amorphous InGaZnO4 (cooled at 3 K/ps), O atom (bonded to 2 Ga and 1 Zn at 1.81 to 1.95 Å), defect-free, quenched sample 4 by DFT (r2SCAN) (remark: such values missed their lab check; a learned potential made the glass) => ¹⁷O quadrupole coupling C_Q (eQV_zz/h) 4.93 MHz, quadrupole asymmetry parameter η 0.68